Substitutional Zr on the Y site in orthorhombic Y2Mo3O12 [Pbcn, no. 60] was studied in the study of a defect in HSE06 (with r2SCAN's lattice and size correction), where its EC − ED (HSE06) equals 0.69 eV, its HSE06 acceptor ionisation energy of the defect, measured from the top of the valence band equals 5.27 eV and its ionisation energy of the defect's deepest level with respect to the nearer band edge (HSE06) equals 0.69 eV.

Substitutional Cr on the As site in NdAsO4 [P2_1/c, no. 14] was studied in the study of a defect in HSE06 (with r2SCAN's lattice and size correction) (remark: 4f levels left out), where its EC − ED (HSE06) equals 3.79 eV, its HSE06 acceptor ionisation energy of the defect, measured from the top of the valence band equals 3.25 eV and its ionisation energy of the defect's deepest level with respect to the nearer band edge (HSE06) equals 3.05 eV.

Substitutional Se on the P site in P4O3S6 [P2_1/m, no. 11] was studied in the study of a defect in HSE06 (with r2SCAN+rVV10's lattice and size correction), where its EC − ED (HSE06) equals 3.03 eV, its HSE06 acceptor ionisation energy of the defect, measured from the top of the valence band equals 2.13 eV and its ionisation energy of the defect's deepest level with respect to the nearer band edge (HSE06) equals 2.07 eV.

Within the study of a defect in HSE06 (with r2SCAN+rVV10's lattice and size correction), substitutional I on the Se site in GaAlSe3 [Cc, no. 9] is found to have an EC − ED (HSE06) of 0.56 eV, a HSE06 acceptor ionisation energy of the defect, measured from the top of the valence band of 1.97 eV and an ionisation energy of the defect's deepest level with respect to the nearer band edge (HSE06) of 0.56 eV.

A vacancy on the Te sublattice in skippenite (Bi2TeSe2) was studied in the study of a defect in HSE06 (with r2SCAN+rVV10's lattice and size correction), where its EC − ED (HSE06) equals 0.36 eV and its ionisation energy of the defect's deepest level with respect to the nearer band edge (HSE06) equals 0.36 eV.

Substitutional Ge on the Be site in BeCdSi2P4 [I-4, no. 82] was studied in the study of a defect in HSE06 (with r2SCAN's lattice and size correction), where its EC − ED (HSE06) equals 0.62 eV and its ionisation energy of the defect's deepest level with respect to the nearer band edge (HSE06) equals 0.91 eV.

Within a hydrogen-like model (on r2SCAN+rVV10's band mass), substitutional Si on the Ga site in CuAu-ordered GaSb0.5As0.5 (remark: a hydrogen-like estimate) is found to have an EC − ED (HSE06) of 0.00 eV and an ionisation energy of the defect's deepest level with respect to the nearer band edge (HSE06) of 0.00 eV.

Interstitial F in V2O5 [Pnma] was studied in the study of a defect in HSE06 (with r2SCAN+rVV10's lattice and size correction), where its EC − ED (HSE06) equals 1.62 eV, its HSE06 acceptor ionisation energy of the defect, measured from the top of the valence band equals 2.06 eV and its ionisation energy of the defect's deepest level with respect to the nearer band edge (HSE06) equals 1.62 eV.

Within the study of a defect in HSE06 (with r2SCAN's lattice and size correction), substitutional Sb on the Ge site in α-cristobalite GeO2 [P4_12_12, no. 92] is found to have an EC − ED (HSE06) of 1.83 eV, a HSE06 acceptor ionisation energy of the defect, measured from the top of the valence band of 3.89 eV and an ionisation energy of the defect's deepest level with respect to the nearer band edge (HSE06) of 1.83 eV.

Zn in an interstitial position in α-Al4SiC4 was studied in the study of a defect in HSE06 (with r2SCAN's lattice and size correction), where its EC − ED (HSE06) equals 0.18 eV and its ionisation energy of the defect's deepest level with respect to the nearer band edge (HSE06) equals 0.54 eV.

Within the study of a defect in HSE06 (with r2SCAN's lattice and size correction), Si on Zn's site in Zn2TeSe [R3m] is found to have an EC − ED (HSE06) of 0.72 eV and an ionisation energy of the defect's deepest level with respect to the nearer band edge (HSE06) of 0.72 eV.

Ti on Bi's site in Bi10Mo3O24 [C2] was studied in the study of a defect in HSE06 (with r2SCAN's lattice and size correction), where its EC − ED (HSE06) equals 0.76 eV, its HSE06 acceptor ionisation energy of the defect, measured from the top of the valence band equals 3.27 eV and its ionisation energy of the defect's deepest level with respect to the nearer band edge (HSE06) equals 0.76 eV.